Calculations on an ordered monolayer of the phosphonic acid C6H2F5O3P (R-PO(OH)2 → RPO3H* + ½ H2, R = pentafluorophenyl) on clean iridium (111) surface (3.93 molecules per nm², 2 per cell) with rev-vdW-DF2 (remark: not checked against measurements; a thicker slab probably binds a little more strongly) yield a ΔE_rxn per molecule (vs uncoated surface + gas, negative if favourable) of -1.68 eV and an energy change per unit area on reaction of the gas with the uncoated surface (negative if energy is released) of -6.6 eV/nm².
Calculations on an ordered monolayer of the sulfonic acid C18H38O3S (R-SO3H → RSO3* + ½ H2, R = octadecyl) on bare Ta(110) (4.35 molecules per nm², 1 per cell) with r2SCAN+rVV10 on rev-vdW-DF2 geometries (remark: not checked against measurements) yield a ΔE_rxn per molecule (vs uncoated surface + gas, negative if favourable) of -4.14 eV and a bare-surface work function Φ0 of 5.01 eV.
Calculations on an ordered monolayer of the phosphonic acid C6H7O3P (R-PO(OH)2 → RPO3H* + H*, R = phenyl, H* on a surface anion) on bare GaN(10-10) surface (4.06 molecules per nm², 2 per cell) with BEEF-vdW on rev-vdW-DF2 geometries (remark: not checked against measurements; protons moved, so the layer isn't quite the equation's product) yield a ΔE_rxn per molecule (vs uncoated surface + gas, negative if favourable) of -4.15 eV.